Computed values

Compound	Space group	System	Method	Static dielectric constant κ	observed
Ca<sub>3</sub>O<sub>9</sub>Si<sub>2</sub>Zr	P2<sub>1</sub>/c	-	PBE+D3	12	static permittivity = 10.6 (cuspidine, ceramic, microwave frequency)
chalcopyrite CdGeP2	I-42d	-	LDA	15	static permittivity = 12.02 (chalcopyrite)
rock-salt rubidium chloride	Fm-3m	-	r2SCAN+rVV10	4	static permittivity = 4.92 (NaCl type)
wurtzite zinc sulfide	-	-	GGA-PBE	9	ZnS (phase not stated): static permittivity = 8.6 (at 94 GHz)
TmFeO3	Pnma	-	GGA-PBE	54	-
zinc-blende silicon carbide	-	-	HSE	10	static permittivity = 10 (3C)
GdFeO3	Pnma	-	revPBE	62	-
rock-salt thulium monotelluride	-	4f electrons not frozen in the core	PBE+U	15	static permittivity = 7.2